According to a search for hops corrected in HSE06 (with a learned potential, which alone relaxed some or all structures), Pb$_{2}$TiO$_{4}$ (P4$_{2}$/mbc, No. 135) (ion: Cu, by: interstitial, directions: 1) has a HSE06 migration barrier of interstitial Cu along the lowest-energy path of 0.69 eV.
At the HSE06 (on a learned potential's structures, which DFT didn't relax again where its forces were small, with any size correction from that potential's own relaxations, and in HSE06's lattice) level, Ag4(SO4)Te (P213) (remark: here with no correction for the supercell's size) shows a HSE06 migration barrier of interstitial Cu along the lowest-energy path of 0.5 eV.
According to HSE06 (on a learned potential's structures, which DFT didn't relax again where its forces were small, with any size correction from that potential's own relaxations, and in HSE06's lattice), ordered In$_{1.5}$Ga$_{0.5}$O$_{3}$ (Ia$\bar{3}$, No. 206) has a HSE06 migration barrier of interstitial Cu along the lowest-energy path of 0.81 eV.
At the HSE06 (on a learned potential's structures, which DFT didn't relax again where its forces were small, with any size correction from that potential's own relaxations, and in HSE06's lattice) level, GaCr2RhO6 (C2/c) (ion: Cu, by: interstitial, directions: 1) shows a HSE06 migration barrier of interstitial Cu along the lowest-energy path of 2.09 eV.
At the a search for hops corrected in HSE06 (with a learned potential, which alone relaxed some or all structures) level, CoAl$_{3}$O$_{6}$ (R3, No. 146) (ion: Cu, by: interstitial, directions: 1) shows a HSE06 migration barrier of interstitial Cu along the lowest-energy path of 1.87 eV.
At the HSE06 (on a learned potential's structures, which DFT didn't relax again where its forces were small, with any size correction from that potential's own relaxations, and in HSE06's lattice) level, Zn$_{2}$Ti$_{3}$O$_{8}$ (P4$_{3}$32, No. 212) (ion: Cu, by: interstitial, directions: 1) shows a HSE06 migration barrier of interstitial Cu along the lowest-energy path of 2.04 eV.
According to HSE06 (on a learned potential's structures, which DFT didn't relax again where its forces were small, with any size correction from that potential's own relaxations, and in HSE06's lattice), Ca2La2Mn2O9 (P321) (ion: Cu, by: interstitial, directions: 1) (remark: here with no correction for the supercell's size) has a HSE06 migration barrier of interstitial Cu along the lowest-energy path of 2.14 eV.
At the HSE06 (on a learned potential's structures, which DFT didn't relax again where its forces were small, with any size correction from that potential's own relaxations, and in HSE06's lattice) level, Mg$_{2}$Sc$_{2}$Hf$_{2}$O$_{9}$ (P$\bar{3}$c1, No. 165) (ion: Cu, by: interstitial, directions: 1) shows a HSE06 migration barrier of interstitial Cu along the lowest-energy path of 1.69 eV.
According to a search for hops corrected in HSE06 (with a learned potential, which alone relaxed some or all structures), Y$_{2}$Tc$_{2}$O$_{7}$ (Fd$\bar{3}$m, No. 227) (ion: Cu, by: interstitial, directions: 1) (remark: here with no correction for the supercell's size) has a HSE06 migration barrier of interstitial Cu along the lowest-energy path of 1.55 eV.
At the a search for hops corrected in HSE06 (with a learned potential, which alone relaxed some or all structures) level, 4H-SiC (P63mc) (ion: Cu, by: interstitial, directions: 1) (remark: here with no correction for the supercell's size) shows a HSE06 migration barrier of interstitial Cu along the lowest-energy path of 1.66 eV.
According to a search for hops corrected in HSE06 (with a learned potential, which alone relaxed some or all structures), pyrochlore Sc$_{2}$Si$_{2}$O$_{7}$ (Fd$\bar{3}$m, No. 227) has a HSE06 migration barrier of interstitial Cu along the lowest-energy path of 2.19 eV.
According to HSE06 (on a learned potential's structures, which DFT didn't relax again where its forces were small, with any size correction from that potential's own relaxations, and in HSE06's lattice), Ca5Mg4V6O24 (Fddd) has a HSE06 migration barrier of interstitial Cu along the lowest-energy path of 2.88 eV.
At the HSE06 (on a learned potential's structures, which DFT didn't relax again where its forces were small, with any size correction from that potential's own relaxations, and in HSE06's lattice) level, double perovskite Y$_{2}$CoMnO$_{6}$ (ion: Cu, by: interstitial, directions: 1) shows a HSE06 migration barrier of interstitial Cu along the lowest-energy path of 1.17 eV.
At the HSE06 (on a learned potential's structures, which DFT didn't relax again where its forces were small, with any size correction from that potential's own relaxations, and in HSE06's lattice) level, tetragonal β-Bi$_{2}$O$_{3}$ shows a HSE06 migration barrier of interstitial Cu along the lowest-energy path of 0.48 eV.
According to a search for hops corrected in HSE06 (with a learned potential, which alone relaxed some or all structures), CaGeO$_{3}$ (R$\bar{3}$, No. 148) (ion: Cu, by: interstitial, directions: 1) has a HSE06 migration barrier of interstitial Cu along the lowest-energy path of 2.22 eV.
At the a search for hops corrected in HSE06 (with a learned potential, which alone relaxed some or all structures) level, Si$_{35}$C$_{37}$ (P$\bar{4}$m2, No. 115) (ion: Cu, by: interstitial, directions: 1) (remark: here with no correction for the supercell's size) shows a HSE06 migration barrier of interstitial Cu along the lowest-energy path of 2.24 eV.
According to HSE06 (on a learned potential's structures, which DFT didn't relax again where its forces were small, with any size correction from that potential's own relaxations, and in HSE06's lattice), Ge$_{3}$N$_{4}$ (I$\bar{4}$3d, No. 220) (ion: Cu, by: interstitial, directions: 1) has a HSE06 migration barrier of interstitial Cu along the lowest-energy path of 0.26 eV.
According to HSE06 (on a learned potential's structures, which DFT didn't relax again where its forces were small, with any size correction from that potential's own relaxations, and in HSE06's lattice), Mg$_{3}$WO$_{6}$ (R$\bar{3}$, No. 148) (ion: Cu, by: interstitial, directions: 1) has a HSE06 migration barrier of interstitial Cu along the lowest-energy path of 0.63 eV.
According to a search for hops corrected in HSE06 (with a learned potential, which alone relaxed some or all structures), AlCrO3 (R-3) has a HSE06 migration barrier of interstitial Cu along the lowest-energy path of 2.92 eV.
At the HSE06 (on a learned potential's structures, which DFT didn't relax again where its forces were small, with any size correction from that potential's own relaxations, and in HSE06's lattice) level, LuAG (Lu$_{3}$Al$_{5}$O$_{12}$) (ion: Cu, by: interstitial, directions: 1) shows a HSE06 migration barrier of interstitial Cu along the lowest-energy path of 0.51 eV.
According to a search for hops corrected in HSE06 (with a learned potential, which alone relaxed some or all structures), Ni3Mn3V4O16 (R32) (ion: Cu, by: interstitial, directions: 1) has a HSE06 migration barrier of interstitial Cu along the lowest-energy path of 2.22 eV.
According to HSE06 (on a learned potential's structures, which DFT didn't relax again where its forces were small, with any size correction from that potential's own relaxations, and in HSE06's lattice), Ba3Hf2TaNbO12 (Cm) (remark: here with no correction for the supercell's size) has a HSE06 migration barrier of interstitial Cu along the lowest-energy path of 0.35 eV.
According to HSE06 (on a learned potential's structures, which DFT didn't relax again where its forces were small, with any size correction from that potential's own relaxations, and in HSE06's lattice), Mg$_{3}$(PO$_{4}$)$_{2}$ (Cmce, No. 64) (ion: Cu, by: interstitial, directions: 1) has a HSE06 migration barrier of interstitial Cu along the lowest-energy path of 1.89 eV.
According to HSE06 (on a learned potential's structures, which DFT didn't relax again where its forces were small, with any size correction from that potential's own relaxations, and in HSE06's lattice), rutile SnO$_{2}$ (P4$_{2}$/mnm, No. 136) (ion: Cu, by: interstitial, directions: 1) (remark: here with no correction for the supercell's size) has a HSE06 migration barrier of interstitial Cu along the lowest-energy path of 0.04 eV.